{"compound": "amorphous Ge33As17Te50", "method": "r2SCAN+rVV10", "remark": "a learned potential made the glass", "dielectric constant (electronic part)": 15.9, "static dielectric constant ε_0": 31.8}
{"compound": "amorphous tin aluminum oxide (Al/(Sn+Al) = 0.4)", "method": "r2SCAN+rVV10", "remark": "a learned potential made the glass", "dielectric constant (electronic part)": 3.77, "static dielectric constant ε_0": 12.3}
{"compound": "amorphous SiZrCaON (28.1 at.% Si, 7.7 at.% Zr, 2.7 at.% Ca, 35.6 at.% O and 25.8 at.% N)", "method": "r2SCAN+rVV10", "remark": "a learned potential made the glass", "dielectric constant (electronic part)": 3.54, "static dielectric constant ε_0": 10.1}
{"compound": "amorphous SiBAlON (20.4 at.% Si, 15.4 at.% B, 5.8 at.% Al, 30.4 at.% O and 28.1 at.% N)", "method": "r2SCAN+rVV10", "remark": "a learned potential made the glass", "dielectric constant (electronic part)": 3.05, "static dielectric constant ε_0": 6.09}
{"compound": "amorphous aluminum niobium hafnium oxide (Nb/(Al+Nb+Hf) = 0.29, Hf/(Al+Nb+Hf) = 0.27)", "method": "r2SCAN+rVV10", "remark": "a learned potential made the glass", "dielectric constant (electronic part)": 3.89, "static dielectric constant ε_0": 15.5}
{"compound": "amorphous Se-Ge-Sb (18 at.% Ge and 17 at.% Sb, balance Se)", "method": "r2SCAN+rVV10", "remark": "a learned potential made the glass", "dielectric constant (electronic part)": 7.60, "static dielectric constant ε_0": 14.5}
{"compound": "amorphous tantalum bismuth oxide (Ta₀.₈₃Bi₀.₁₇O₂.₃₃)", "method": "r2SCAN+rVV10", "remark": "a learned potential made the glass", "dielectric constant (electronic part)": 4.44, "static dielectric constant ε_0": 21.9}
{"compound": "amorphous tantalum niobium bismuth germanium oxide (Nb/(Ta+Nb+Bi+Ge) = 0.17, Bi/(Ta+Nb+Bi+Ge) = 0.11, Ge/(Ta+Nb+Bi+Ge) = 0.11)", "method": "r2SCAN+rVV10", "remark": "a learned potential made the glass", "dielectric constant (electronic part)": 4.31, "static dielectric constant ε_0": 22.3}